gas-phase reaction BH2(NMe2) → BH3 + MeN=CH2
functional: transition-state theory on r2SCAN-D4//ωB97M-V
remark: not checked against measurements; the saddle lies below the separated products
log10 k∞ (s⁻¹) at 200 °C: -11.0
log10 k∞ (s⁻¹) at 300 °C: -6.6
log10 k∞ (s⁻¹) at 400 °C: -3.5

the gas-phase reaction Mo(OEt)5 → Mo(OH)(OEt)4 + C2H4
functional: transition-state theory on ωB97M(2)//PBE0-D3(BJ)
remark: not checked against measurements
log10 k∞ (s⁻¹) at 200 °C: -12.5
log10 k∞ (s⁻¹) at 300 °C: -8.0
log10 k∞ (s⁻¹) at 400 °C: -4.8

gas-phase reaction ZnHBr → Zn + HBr
functional: transition-state theory on r2SCAN-D4//PBE0-D3(BJ)
remark: not checked against measurements; the program warned about an electronic state
log10 k∞ (s⁻¹) at 200 °C: -14.3
log10 k∞ (s⁻¹) at 300 °C: -9.3
log10 k∞ (s⁻¹) at 400 °C: -5.8

gas-phase reaction Hf(NiPr2)4 → Hf(NHiPr)(NiPr2)3 + propene
functional: transition-state theory on r2SCAN-D4//PBE0-D3(BJ)
remark: not checked against measurements
log10 k∞ (s⁻¹) at 200 °C: -16.6
log10 k∞ (s⁻¹) at 300 °C: -11.4
log10 k∞ (s⁻¹) at 400 °C: -7.8